DFT results

At the DFT-r2SCAN level, a Ga atom (bonded to 4 O at 1.82 to 1.93 Å) in amorphous InGaZnO4 of low density (5.53 g/cm³) (defect-free, quenched sample 8) (remark: such values missed their lab check; a learned potential made the glass; the sign means little, as η is near 1) shows a gallium-71 quadrupolar coupling C_Q of 22.5 MHz and an EFG asymmetry parameter η of 0.97.

According to LAK on r2SCAN geometries, a Ga atom (bonded to 6 O at 1.90 to 2.10 Å) in Ga$_2$O$_3$ in the amorphous phase (sample 3, generated by quenching, no defect introduced) (remark: such values missed their lab check; a learned potential made the glass) has a gallium-71 quadrupolar coupling C_Q of -14.0 MHz.